Computed values

We ran r²SCAN+rVV10 on BaSeS3 in Pnma (at 300 K) and found that its phonon thermal conductivity along the a axis is 1.1 W m⁻¹ K⁻¹, its lattice thermal conductivity along [010] is 1.3 W m⁻¹ K⁻¹ and its c-axis phonon thermal conductivity kph is 1.2 W m⁻¹ K⁻¹.
We ran r²SCAN+U on orthorhombic LuFeO3 in Pnma (at 600 K) and found that its lattice contribution to the thermal conductivity is 2.5 W m⁻¹ K⁻¹, its κL (isotopically pure) is 2.5 W m⁻¹ K⁻¹, its κL at 100 nm grain size is 2.1 W m⁻¹ K⁻¹, its thermal diffusivity α (lattice only) is 0.70 mm²/s, its constant-volume heat capacity is 3.54 MJ/(m³ K) and its anharmonic linewidth/frequency (heat-capacity-weighted, %) is 6.2.